Simulation summary

ωB97M-V//ωB97X-D3(BJ) gives gaseous VCl3(NiPr2)⁺ (singlet, cation of: trichloro(diisopropylamido)vanadium) (remark: the ion is at best metastable) an E$_{el}$(S = 1) − E$_{el}$(S = 0) of 0.42 eV. ωB97M-V//ωB97X-D3(BJ) gives gaseous Pd(NH2)(hfac) (name: amido(hexafluoroacetylacetonato)palladium) an E$_{el}$(S = 1) − E$_{el}$(S = 0) of 0.35 eV.